DFT (r2SCAN) run on α-quartz silicon(IV) oxide (P3221), complex of a F substitutional on O and a C substitutional on Si (FO–CSi), C1 geometry, q = +1 finished: average C–O bond length over 3 bonds to the defect C = 1.280 Å, d(F–Si) at the defect = 1.590 Å, total spin moment m_spin = 0 μB
DFT (r2SCAN) run on α-aluminum(III) oxide (R-3c), complex of a F substitutional on O and a C substitutional on Al (FO–CAl), C1 geometry, q = 0 finished: average C–O bond length over 3 bonds to the defect C = 1.505 Å, average F–Al bond length over 2 bonds to the defect F = 1.860 Å, total spin moment m_spin = 0 μB